Simulation summary

Compound; Symmetry; Case; Method; Formation energy [eV/atom]; lab value
Ba₄Au₂BiSb; P4/mmm; -; r2SCAN+rVV10; -1.06; -
CuFe(CO3)2; P21/c; -; r2SCAN+U+rVV10; -1.42; -
Ag₂PtHfO₅; P2₁/m; -; r²SCAN; -1.43; -
ScB; R-3m; -; PBEsol; -0.66; -
Ru3Te5; Pmn21; -; r2SCAN+rVV10; -0.30; -
ScNb₂O₆; P2₁/c; -; r²SCAN; -3.14; -
FeTe₂; Pa3̄; -; r²SCAN; -0.04; FeTe2 (ε, Pnnm): formation enthalpy = -17.3 kcal/mol, or -0.25 eV/atom (298 K)
La₂WO₅; I4/m; -; r²SCAN; -3.19; -
Ta2SbO7; Cc; -; r2SCAN+rVV10; -2.65; -
MgTi3O4; Cm; -; r2SCAN+U; -2.68; -
PtHfIrO6; Pca21; -; r²SCAN; -1.72; -
AgScMoO₅; P6₃/mmc; -; r²SCAN; -2.28; -
CuGa2Si2; P-3m1; -; r²SCAN; 0.08; -
rock-salt CrN; Fm3̄m; no spin; r²SCAN; -0.21; CrN (Fm-3m): formation enthalpy = -123.1 kJ/mol (298 K)
PtMoO5; P21/c; -; r2SCAN+rVV10; -1.44; -
BaTa₅Ni₃; C2/m; -; r²SCAN; -0.21; -
P₂S₅; C2; -; rVV10; -0.12; P4S10 (P-1): formation enthalpy = -364 kJ/mol (298 K)
CoNi₂Zn₂P₂S₂; R3̄m; -; r2SCAN+rVV10; -0.64; -
Ta₅AuC₄; P6₃/mmc; -; r²SCAN; -0.61; -
CuMgGe3N5; Cc; -; r²SCAN; -0.30; -
Zn₈Se₇S; C2; -; HSE06; -0.88; -
VCu3P2; P21; -; r2SCAN+rVV10; -0.32; -
Na₄PbO₄; Cmcm; -; r²SCAN; -1.41; -
Zn₃O₂; P4₂/mcm; -; r²SCAN; -0.87; -
Ni₂InSb₃; P1; -; r2SCAN+rVV10; -0.21; -
Th₂IrH₃O₂; Immm; -; r2SCAN+rVV10; -1.91; -
Hf₇S₉; Cm; -; r2SCAN+rVV10; -1.77; -
La₂Yb₂Te₅; P4̄m2; -; r2SCAN+rVV10; -1.83; -
Na₅PI₂; R3̄m; -; r²SCAN; -0.94; -
Zn2Ge5(NH2)4S10; I-4; -; HSE06; -0.40; -
Ni₂Sb₂Te₅; C2/m; -; r2SCAN+rVV10; -0.13; -
Ni3Ga2As; Pnma; -; r²SCAN; -0.33; -